Within ωB97M-V//ωB97X-D3(BJ), the gas-phase dissociation CuF(NH2) → Cu(NH2) + F (remark: not checked against measurements; the double hybrid and the other functionals disagree) is found to have a BDE at 0 K of 4.22 eV.